{"compound": "gas-phase protolysis Ir(acac)(CO)2 + (CH3)2NNH2 → Ir(CH3N(CH3)NH)(CO)2 + Hacac", "system": "Hacac: acetylacetone (enol), acac: acetylacetonate", "method": "ωB97X-D3(BJ)", "Ir-N distance (new bond in the first product) [Å]": 2.04, "Ir-N Mayer bond order (new bond in the first product)": 1.22, "Hirshfeld charge on the Ir in the first product [e]": 0.01, "H-O distance (new bond in the second product) [Å]": 1.01, "H-O Mayer bond order (new bond in the second product)": 0.86}